{"compound": "gas-phase dissociation NMe2Pr → (CH3)2NCHCH2CH3 + H", "system": "parent molecule: N,N-dimethylpropylamine", "method": "CCSD(T)//ωB97X-D3(BJ)", "remark": "not checked against measurements", "ΔE_diss(0 K) [eV]": 3.92}
{"compound": "vapor-phase elimination of atomic Cl from ZrCl4 to give ZrCl3", "method": "CCSD(T)//ωB97X-D3(BJ)", "remark": "not checked against measurements", "ΔE_diss(0 K) [eV]": 4.88}
{"compound": "reaction ZrCl(NH2)2(g) → ZrCl(NH2)(g) + NH2(g)", "method": "PBE0-D3(BJ)//ωB97X-D3(BJ)", "remark": "not checked against measurements; a ground state's spin is unsure", "ΔE_diss(0 K) [eV]": 4.46}
{"compound": "vapor-phase elimination of atomic H from NiPr to give (CH3)2CN", "system": "parent molecule: isopropylnitrene", "method": "B2GP-PLYP-D3(BJ)//ωB97X-D3(BJ)", "remark": "not checked against measurements", "ΔE_diss(0 K) [eV]": 1.11}
{"compound": "vapor-phase elimination of atomic F from TaF2Cl3 to give TaFCl3", "method": "r2SCAN-D4//ωB97X-D3(BJ)", "remark": "not checked against measurements", "ΔE_diss(0 K) [eV]": 5.73}
{"compound": "vapor-phase elimination of atomic F from RuO3F2 to give RuO3F", "method": "B2GP-PLYP-D3(BJ)//ωB97X-D3(BJ)", "remark": "not checked against measurements", "ΔE_diss(0 K) [eV]": 1.06}
{"compound": "vapor-phase elimination of atomic Br from HfClBr3 to give HfClBr2", "method": "PBE0-D3(BJ)//ωB97X-D3(BJ)", "remark": "not checked against measurements", "ΔE_diss(0 K) [eV]": 4.51}
{"compound": "gas-phase dissociation ZnMe2(NH3) → ZnMe2 + NH3", "method": "PBE0-D3(BJ)//ωB97X-D3(BJ)", "remark": "not checked against measurements", "ΔE_diss(0 K) [eV]": 0.27}
{"compound": "gas-phase dissociation SnMe(OH)3 → SnMe(OH)2 + OH", "method": "ωB97M-V//ωB97X-D3(BJ)", "remark": "not checked against measurements", "ΔE_diss(0 K) [eV]": 3.91}
{"compound": "gas-phase dissociation AsMe2(SMe) → AsMe2 + SMe", "method": "B2GP-PLYP-D3(BJ)//ωB97X-D3(BJ)", "remark": "not checked against measurements", "ΔE_diss(0 K) [eV]": 2.59}
{"compound": "reaction NiF(OH)(g) → NiF(g) + OH(g)", "method": "r2SCAN-D4//ωB97X-D3(BJ)", "remark": "not checked against measurements; an electronic state is unsure", "ΔE_diss(0 K) [eV]": 4.35}
{"compound": "unimolecular gas-phase decomposition of Ti(OH) to Ti + OH", "method": "ωB97M-V//ωB97X-D3(BJ)", "remark": "not checked against measurements; a ground state's spin is unsure", "ΔE_diss(0 K) [eV]": 4.37}
{"compound": "reaction SiCl3(OCH2CF3)(g) → SiCl3(g) + OCH2CF3(g)", "method": "PBE0-D3(BJ)//ωB97X-D3(BJ)", "remark": "not checked against measurements", "ΔE_diss(0 K) [eV]": 4.71}
{"compound": "the gas-phase dissociation EtSH → CH2SH + CH3", "system": "parent molecule: ethanethiol", "method": "CCSD(T)//ωB97X-D3(BJ)", "remark": "not checked against measurements", "ΔE_diss(0 K) [eV]": 3.53}
{"compound": "the gas-phase dissociation ReO2F3 → ReO2F2 + F", "method": "PBE0-D3(BJ)//ωB97X-D3(BJ)", "remark": "not checked against measurements", "ΔE_diss(0 K) [eV]": 4.05}
{"compound": "reaction W(CO)(PH3)(g) → W(CO)(g) + PH3(g)", "method": "ωB97M-V//ωB97X-D3(BJ)", "remark": "not checked against measurements; a ground state's spin is unsure", "ΔE_diss(0 K) [eV]": 1.34}
{"compound": "vapor-phase elimination of atomic O from MoO(OH)2 to give Mo(OH)2", "method": "B2GP-PLYP-D3(BJ)//ωB97X-D3(BJ)", "remark": "not checked against measurements; a ground state's spin is unsure", "ΔE_diss(0 K) [eV]": 6.90}
{"compound": "gas-phase dissociation GaMe(NMe2) → GaMe + NMe2", "method": "B2GP-PLYP-D3(BJ)//ωB97X-D3(BJ)", "remark": "not checked against measurements", "ΔE_diss(0 K) [eV]": 1.63}
{"compound": "the gas-phase dissociation MoO2ClBr → MoO2Cl + Br", "method": "r2SCAN-D4//ωB97X-D3(BJ)", "remark": "not checked against measurements", "ΔE_diss(0 K) [eV]": 3.79}
{"compound": "gas-phase dissociation In(allyl)2 → In(allyl) + allyl", "method": "r2SCAN-D4//ωB97X-D3(BJ)", "remark": "not checked against measurements; a structure keeps a stray imaginary mode", "ΔE_diss(0 K) [eV]": 0.21}
{"compound": "gas-phase dissociation NHiPr → MeCH=NH + CH3", "system": "parent molecule: isopropylaminyl radical", "method": "B2GP-PLYP-D3(BJ)//ωB97X-D3(BJ)", "remark": "not checked against measurements", "ΔE_diss(0 K) [eV]": 0.63}
{"compound": "gas-phase dissociation CH2=CMeCOOMe → CH3C(CH2)CO2 + CH3", "system": "parent molecule: methyl methacrylate", "method": "ωB97M-V//ωB97X-D3(BJ)", "remark": "not checked against measurements", "ΔE_diss(0 K) [eV]": 3.76}
{"compound": "gas-phase dissociation In(EtCp)Me2 → InMe2 + EtCp", "method": "r2SCAN-D4//ωB97X-D3(BJ)", "remark": "not checked against measurements", "ΔE_diss(0 K) [eV]": 2.37}
{"compound": "gas-phase dissociation P(NMe2)2 → P(NMe2) + NMe2", "method": "ωB97M-V//ωB97X-D3(BJ)", "remark": "not checked against measurements", "ΔE_diss(0 K) [eV]": 2.72}
{"compound": "the gas-phase dissociation PtMe2(cod) → PtMe2 + cod", "system": "cod: 1,5-cyclooctadiene", "method": "ωB97M-V//ωB97X-D3(BJ)", "remark": "not checked against measurements", "ΔE_diss(0 K) [eV]": 2.54}
{"compound": "CF3CHCCF3 + H dissociation channel of the isolated CF3CH=CHCF3 molecule", "system": "parent molecule: (E)-1,1,1,4,4,4-hexafluoro-2-butene", "method": "r2SCAN-D4//ωB97X-D3(BJ)", "remark": "not checked against measurements", "ΔE_diss(0 K) [eV]": 4.66}
{"compound": "gas-phase dissociation Al(NEtMe2) → Al + NEtMe2", "method": "ωB97M-V//ωB97X-D3(BJ)", "remark": "not checked against measurements", "ΔE_diss(0 K) [eV]": 0.59}
{"compound": "the gas-phase dissociation GeHFCl2 → GeHCl2 + F", "method": "CCSD(T)//ωB97X-D3(BJ)", "remark": "not checked against measurements", "ΔE_diss(0 K) [eV]": 5.38}
{"compound": "vapor-phase elimination of atomic F from SeOF2 to give SeOF", "method": "B2GP-PLYP-D3(BJ)//ωB97X-D3(BJ)", "remark": "not checked against measurements", "ΔE_diss(0 K) [eV]": 3.66}
{"compound": "reaction IrH(CO)4(g) → IrH(CO)3(g) + CO(g)", "method": "r2SCAN-D4//ωB97X-D3(BJ)", "remark": "not checked against measurements", "ΔE_diss(0 K) [eV]": 1.42}
{"compound": "vapor-phase elimination of atomic Br from Si(O)HBr to give Si(O)H", "method": "CCSD(T)//ωB97X-D3(BJ)", "remark": "not checked against measurements", "ΔE_diss(0 K) [eV]": 3.71}
{"compound": "gas-phase dissociation TiCp(OH)3 → TiCp(OH)2 + OH", "method": "B2GP-PLYP-D3(BJ)//ωB97X-D3(BJ)", "remark": "not checked against measurements", "ΔE_diss(0 K) [eV]": 4.11}